Calculated properties

silicon vacancy (V_Si) near the interface of SiO2 with (001)-oriented Si0.75Ge0.25 coherently strained to silicon, 8.9 angstroms inside the Si0.75Ge0.25 from interface 2, at a site with 1 Ge and 3 Si bonds
functional: TASK
remark: one site in one model; one charge is only metastable; not converged with the cell's size; the same calculation in HSE06 missed its lab check
+2/+1 trap level above the Si0.75Ge0.25 valence band edge: -0.58 eV
+1/0 trap level above the Si0.75Ge0.25 valence band edge: -0.24 eV